When a neutral Al vacancy (V_Al) (site 6 of 6) in TaNb2MoAl12 in Pmmm (32-atom cell, from the pure elements) is calculated with r²SCAN, the formation energy is 2.26 eV.
When SnSi2HfO8 in Pmmm is calculated with GGA-PBEsol, the density is 6.593 g/cm³, the mean distance to the nearest neighbour is 1.850 Å, the lattice constant a is 2.956 Å, the lattice constant b is 6.324 Å, the lattice constant c is 6.485 Å and the mean distance from Sn to its 6 nearest neighbours is 2.044 Å.
We ran GGA-PBEsol on a (010) slab of Mn2Fe3 in Fmmm (7.8 Å film) and found that its calculated band gap is 0.00 eV.
We ran PBE0 on MgZn3O4 in Pm-3m (remark: doubtful: it includes the strain energy of another functional's geometry) and found that its energy of mixing from MgO and ZnO in the Fm-3m structure is -3.155 meV/atom.
We ran rSCAN on a (10-10) slab of WZ aluminum arsenide (7.0 Å film) (remark: doubtful: it includes the strain energy of another functional's geometry) and found that its surface energy is 0.73 J/m2.
When bismuth selenoiodide (BiSeI) in Pnma is calculated with LDA (remark: doubtful), the hole mass (harmonic mean over directions) is 0.533 m_e.
We ran GGA-PBE on a (11-20) slab of ZnLa2P2Te in P-6m2 (9.2 Å film) and found that its ionization potential is 4.46 eV.
We ran SevenNet-l3i5 (machine-learned potential) on a neutral Ga vacancy (V_Ga) (site 1 of 2) in Ga2Al3As5 in P1 (30-atom cell, from the pure elements) and found that its formation energy is 2.28 eV.
We ran GGA-PBEsol on a neutral Al self-interstitial (Al_i) in In2GaAl3N6 in Cm (36-atom cell) and found that its largest shift of a host atom is 1.289 Å.
When Bi replacing Se (Bi_Se) (site 3 of 4) in W3MoSe8 in Pmm2 (1 in 16) is calculated with PBE+D3(BJ), the lattice constant a is 3.283 Å, the lattice constant b is 13.03 Å, the lattice constant c is 5.686 Å, the mean distance from the doped site to its 3 nearest neighbours is 2.872 Å and the change in volume per atom is 2.160 %.
When a neutral Pd vacancy (V_Pd) (next to 4 S) in PdSeS in P21/c (24-atom cell) is calculated with RPBE, the density of states within about 0.4 eV of the Fermi level is 0.278 states/eV per atom.
When a neutral S vacancy (V_S) (site 3 of 3) in Hg6S3Se2Te in P3m1 (36-atom cell, from the pure elements) is calculated with GGA-PBE, the formation energy is 1.09 eV.